compound & symmetry & system & theory & result \\
\hline
211 MAX phase V2AlC & - & - & DFT (r2SCAN) & density of states within about 0.2 eV of the Fermi energy 0.564 states/eV per atom \\
CSi2 & Imm2 & - & DFT (r2SCAN) & density of states within about 0.2 eV of the Fermi energy 0.132 states/eV per atom \\
anti-CdI2-type CTa2 & - & - & DFT (PBE) & density of states within about 0.2 eV of the Fermi energy 0.230 states/eV per atom; mean Fermi velocity ⟨v_F⟩ 4.485 10⁵ m/s \\
HfTaSe4 & P2/m & two-dimensional crystal, 1 layer thick & PBE+D3(BJ) & density of states within about 0.2 eV of the Fermi energy 0.366 states/eV per atom \\
TaWN2 & Cm & (010) face, 7.6 Å slab & DFT (PBEsol) & density of states within about 0.2 eV of the Fermi energy 0.363 states/eV per atom \\
PtPdGeSi & Pmn21 & (100) surface, 3.6 Å film & DFT (LDA) & density of states within about 0.2 eV of the Fermi energy 0.564 states/eV per atom \\
VNbO4 & Imm2 & (100) face, 7.9 Å slab & RPBE & density of states within about 0.2 eV of the Fermi energy 0.212 states/eV per atom; spin polarization near the Fermi level 99.52 %; maximum local spin moment 1.707 μ_B \\
TiB & Pnma & (001) face, 9.1 Å slab & revPBE & density of states within about 0.2 eV of the Fermi energy 0.709 states/eV per atom \\
rock-salt HfC & Fm-3m & (001) face, 4.6 Å slab & DFT (PBEsol) & density of states within about 0.2 eV of the Fermi energy 0.132 states/eV per atom \\
IrPtSi2 & P21/m & - & DFT (LDA) & density of states within about 0.2 eV of the Fermi energy 0.132 states/eV per atom \\
Rh3Si2 & P-3m1 & (0001) face, 20.2 Å slab & DFT (PBE) & density of states within about 0.2 eV of the Fermi energy 0.404 states/eV per atom \\
B1 InN & - & - & optB88-vdW & density of states within about 0.2 eV of the Fermi energy 0.158 states/eV per atom; mean Fermi velocity ⟨v_F⟩ 2.705 10⁵ m/s \\